## (0001)-oriented TiC surface (P6_3/mmc), thickness t = 17.2 Å
PW91 results
electronic DOS in a window of about ±0.2 eV centered on the Fermi energy: 0.149 states/eV per atom

## (11-20)-oriented TaMoC2 surface (P-6m2), thickness t = 5.9 Å
DFT-r2SCAN results
electronic DOS in a window of about ±0.2 eV centered on the Fermi energy: 0.669 states/eV per atom